DFT results

[LDA] Zn2Ru2CaB (P4/mmm), Au(Ru), 1 of 8 replaced: mean density of states in a window of roughly ±0.4 eV centred on EF = 0.504 states/eV per atom
[r2SCAN] In2Ga2PSb3 (R-3m), (11-20) surface, 4.0 Å film: workfunction = 4.7 eV
[HSE06] (110)-oriented AlZnPtRu surface (F-43m), 4.2 Å thick film: theoretical band gap = 0.0 eV
[LDA] AgCs2F5 (P4/mmm), Ba(Cs), 25% Ba doping (remark: doubtful: the cells may be in different spin or electronic states, so their differences needn't come from the stated change): total magnetic moment per cell = 0.013 Bohr magnetons, highest spin moment of any atom = 0.028 Bohr magnetons
[rVV10] MoWSSe3 (P2_1/m): lowest ω_opt(Γ) (< 0 if imaginary) = 22.02 cm⁻¹
[N12] W3TaS5Se3 (P1), Se(S)^{×} (site 2 of 5), supercell size: 24 atoms, reference: pure elements (remark: doubtful: it includes the strain energy of another functional's geometry): defect formation enthalpy ΔHf = 0.4 eV
[HSE06] ZrSiP2 (Pm), Sn(Si), 14.3% Sn doping: mean density of states in a window of roughly ±0.4 eV centred on EF = 0.048 states/eV per atom
[HSE06] (10-11)-oriented CoAs2O6 surface (P-31m), 12.1 Å thick film (remark: not the ground state): net magnetic moment μ = 0.3 μB per atom
[r2SCAN] MgGeO3 ilmenite, Lu(Mg), 1 of 8 replaced: energy of substitution = 1.1 eV
[r2SCAN] Cr3V3Ge2 (R32): elastic tensor component C33 = 382.9 GPa, elastic tensor component C44 = 142.1 GPa, isotropic Poisson ratio (VRH) = 0.257, vL (polycrystal) = 7.269 km s⁻¹, transverse wave speed cT in a polycrystalline solid = 4.160 km s⁻¹, Debye temperature derived from elastic moduli = 594.2 K
[HISS] MgZrAu6 (C2/m), neutral Au-on-Zr antisite, 32-atom cell: mean density of states in a window of roughly ±0.4 eV centred on EF = 0.288 states/eV per atom
[MACE-MPA-0 (machine-learned potential)] RuNaO3 (C2/m) (remark: doubtful: it relaxed to a cell whose proportions differ from the given one's by over 8%): Debye temperature derived from elastic moduli = 317.7 K
[HSE03] TiIn2CaO6 (R3): theoretical largest energy gap near the Fermi level = 4.067 eV, theoretical occupied-unoccupied gap = 4.067 eV
[SCAN+rVV10] Cr3Si-type Mo3Si: mean density of states in a window of roughly ±0.4 eV centred on EF = 0.435 states/eV per atom
[WC] ZnCaSO (Pmm2) (remark: doubtful): reciprocal of the direction-averaged inverse hole effective mass = 0.569 mₑ
[PBEsol] Ni6InSn (P4/mmm), Fe substituting for Ni (next to 2 In, 8 Ni and 2 Sn), 1 in 24: lattice constant a = 3.678 Å, unit-cell edge length c = 7.399 Å, mean dopant–neighbour distance over the 12 closest atoms = 2.606 Å, relative change in volume per atom = 0.451 %